We ran r2SCAN on La2CuSnO6 in No. 11 and found that its mean force-constant self-term for La is 175 N/m, its mean force-constant self-term for Cu is 191 N/m, its mean force-constant self-term for Sn is 430 N/m and its mean force-constant self-term for O is 160 N/m.

When Cs3V2Cl9 in No. 194 is calculated with r2SCAN+U+rVV10, the mean force-constant self-term for Cs is 29 N/m, the mean force-constant self-term for V is 202 N/m and the mean force-constant self-term for Cl is 72 N/m.

We ran r2SCAN on AuGaO2 in No. 194 and found that its mean force-constant self-term for Au is 176 N/m, its mean force-constant self-term for Ga is 262 N/m and its mean force-constant self-term for O is 226 N/m.

When Ba(ClO3)2 (barium chlorate) in No. 43 is calculated with r2SCAN, the mean force-constant self-term for Ba is 88 N/m, the mean force-constant self-term for Cl is 801 N/m and the mean force-constant self-term for O is 272 N/m.

When Sr2YFeO5 in Cmc21 is calculated with r2SCAN+U, the mean force-constant self-term for Sr is 122 N/m, the mean force-constant self-term for Y is 245 N/m, the mean force-constant self-term for Fe is 314 N/m and the mean force-constant self-term for O is 151 N/m.

When ZrV3O9 in Cc is calculated with r2SCAN+U, the mean force-constant self-term for Zr is 283 N/m, the mean force-constant self-term for V is 694 N/m and the mean force-constant self-term for O is 227 N/m.

When Na2TcBr6 in P21/c is calculated with r2SCAN+rVV10, the mean force-constant self-term for Na is 22 N/m, the mean force-constant self-term for Tc is 229 N/m and the mean force-constant self-term for Br is 72 N/m.

We ran r2SCAN on NaNb3O8 in Ibam and found that its mean force-constant self-term for Na is 37 N/m, its mean force-constant self-term for Nb is 479 N/m and its mean force-constant self-term for O is 235 N/m.

When CuGaTeSe in No. 9 is calculated with r2SCAN+rVV10, the mean force-constant self-term for Cu is 71 N/m, the mean force-constant self-term for Ga is 137 N/m, the mean force-constant self-term for Te is 142 N/m and the mean force-constant self-term for Se is 141 N/m.

We ran r2SCAN+U on Cs2KFeF6 double perovskite and found that its mean force-constant self-term for Cs is 34 N/m, its mean force-constant self-term for K is 62 N/m, its mean force-constant self-term for Fe is 335 N/m and its mean force-constant self-term for F is 87 N/m.

We ran r2SCAN+rVV10 on Rb2MnTe2 in No. 72 and found that its mean force-constant self-term for Rb is 26 N/m, its mean force-constant self-term for Mn is 86 N/m and its mean force-constant self-term for Te is 69 N/m.

We ran r2SCAN on MgTiIr2 in Fm-3m and found that its mean force-constant self-term for Mg is 168 N/m, its mean force-constant self-term for Ti is 196 N/m and its mean force-constant self-term for Ir is 224 N/m.